| formula | system | functional | remark | result |
|---|---|---|---|---|
| isolated slab with 8 metal-atom layers built from bulk P21/c Hf₀.₅Zr₀.₅O₂ in the (011) orientation | Hf and Zr in alternate planes, with 1 NH3 taken up on each face per 38 Å² cell | r2SCAN+rVV10 | not checked against measurements; sensitive to the arrangement of H; the k-mesh can miss a band edge | IP (surface with the higher vacuum level) 5.99 eV; ionization potential (IP) at the face with the lower vacuum level 5.96 eV; electron affinity (E_vac − E_C), higher-E_vac face 1.78 eV; χ (surface with lower E_vac) 1.74 eV; theoretical bandgap (counting any surface states) 4.21 eV |
| free-standing (201) slab of antipolar orthorhombic (Pbca) HfO₂ with 8 cation layers | indexed on a 10.0 × 5.2 × 5.0 Å cell, with 6 H2O taken up on each face per 74 Å² cell | r2SCAN+rVV10 | the same calculation in HSE06 missed its lab check; some molecules are loosely bound and turn easily; sensitive to the arrangement of H; the k-mesh can miss a band edge | ionisation potential from the bulk valence band maximum averaged over the two faces 6.79 eV |
| slab model of the orthorhombic Pbcn ZrO₂ (111) surface (free-standing, 3 cation layers) | indexed on a 5.0 × 5.6 × 5.2 Å cell, bare | HSE06 on r2SCAN+rVV10 geometries | this method missed its lab check; the Pbcn crystal isn't quite a minimum; it may have no barrier to the lower form; only metastable; the k-mesh can miss a band edge | depth of the bulk valence band maximum below the higher of the two surface vacuum levels 8.43 eV; IE from the bulk valence band edge (lower-E_vac face) 7.94 eV |